Calculated properties

Task: estimate the r2SCAN, against HSE06's band edges result for a P-on-S substitution in CdZn2BeS4 (space group Pmn2_1).
Answer: acceptor transition level relative to the valence band maximum 1.25 eV, depth of the defect's deepest level from the nearer band edge 1.25 eV, acceptor-related emission peak energy 1.93 eV and classical capture barrier height in the configuration coordinate diagram 2.54 eV

Task: estimate the DFT-r2SCAN result for Li2HgSiO4 (space group I-42m).
Answer: ΔEf -2.1 eV/atom